Computed values

Cd2OS (I-42d) was studied in HSE, where its formation energy equals -0.85 eV/atom.

A neutral zinc vacancy (site 2 of 3) in ordered SrZn2In0.5Al1.5 (P-4m2) (30-site supercell) was studied in r²SCAN, where its mean outward shift of the defect site's first shell of neighbours equals -0.615 Å and its largest shift of a host atom equals 0.616 Å.

Within HSE, germanium incorporated on the aluminum sublattice (site 1 of 2) in Al2InP3 (R3) (site fraction 1/16) is found to have a lattice constant a of 6.852 Å, a lattice constant c of 19.64 Å, a mean distance from the doped site to its 4 nearest neighbours of 2.428 Å and a change in volume per atom of 0.363 %.

SrBaGe3 (Cmcm) was studied in HISS, where its density of states within about 0.2 eV of the Fermi level equals 0.445 states/eV per atom.

Within GGA-PBEsol, Pt substituting for Al in chalcopyrite CuAlS2 (I-42d) (1 in 8) is found to have a substitution energy of 3.41 eV.

Within r²SCAN+rVV10, a neutral La vacancy in KLaFe2O6 (P4/mmm) (40-atom cell) is found to have a density of states within about 0.4 eV of the Fermi level of 0.247 states/eV per atom, a spin polarisation near the Fermi level of -8.69 % and a largest spin moment on one atom of 3.118 μB.

Within GGA-PBEsol, Mn2La2O3Se2 (I4/mmm) (remark: not the ground state) is found to have a magnetic moment of 0.93 μB/atom.

The (001) surface plane of NbTiCN (C2/m) (d_slab = 15.5 Å) was studied in GGA-PBEsol, where its surface energy equals 1.96 J/m2.

Within r²SCAN+rVV10, ordered ZnTe0.25Se0.75 (I4mm) is found to have a hole mass (harmonic mean over directions) of 0.386 m_e, a shear modulus (Hill average) of 16.71 GPa, a Young's modulus (Hill average) of 40.85 GPa, an energy of mixing from ZnTe and ZnSe in the P4/nmm structure of 5.965 meV/atom and a Poisson's ratio (Hill average) of 0.223.

Within GAM, Bi6Se2S4Te3 (Cm) (remark: doubtful) is found to have a hole mass (harmonic mean over directions) of 1.084 m_e.

Sn2InCu (P4/mmm) was studied in HSE, where its density of states within about 0.4 eV of the Fermi level equals 0.366 states/eV per atom.

Within OFR2, a neutral Ag vacancy in SrPd4Ag (F-43m) (24-atom cell) is found to have a density of states within about 0.4 eV of the Fermi level of 0.600 states/eV per atom.

Within r²SCAN, the (11-20) surface plane of NiBaF6 (R-3m) (d_slab = 11.0 Å) is found to have an electron affinity of 7.11 eV.

Within HSE12s, the (001) surface plane of BaH4O2Br2 (C2/c) (d_slab = 11.4 Å) is found to have an electron affinity of 1.66 eV.

Hg2CdSnS4 (I-4) was studied in LDA, where its volume equals 26.5 Å³/atom.

Within r²SCAN, aluminum incorporated on the iron sublattice (site 1 of 3) in PdFe3Ti4 (P4/mmm) (site fraction 1/12) (remark: doubtful) is found to have a lattice constant a of 4.315 Å, a lattice constant c of 6.114 Å, a mean distance from the doped site to its 8 nearest neighbours of 2.693 Å and a change in volume per atom of 1.495 %.